DFT results

* α-quartz GeO2 (space group P3121), F on O's site next to a vacancy of O, charge 0, spin 1/2, about C1 symmetry: PBEsol on HSE06 geometries (remark: this charge is never the stable one) net spin magnetization summed over all F sites 0.01 electrons, net spin magnetization summed over all Ge sites 0.57 electrons, net spin magnetization summed over all O sites 0.42 electrons
* HfZrO4 (space group Pc), defect pair of a Ti-on-Hf substitution and a F-on-O substitution (TiHf–FO), polar orthorhombic phase, Hf and Zr in alternate (001) planes, charge +2, spin 1/2, on the O site with 1 Hf and 2 Zr at a mean 2.11 Å, about C1 symmetry: HSE06 net spin magnetization summed over all F sites 0.00 electrons, net spin magnetization summed over all Hf sites -0.01 electrons, net spin magnetization summed over all O sites 1.06 electrons, net spin magnetization summed over all Ti sites -0.04 electrons, net spin magnetization summed over all Zr sites -0.01 electrons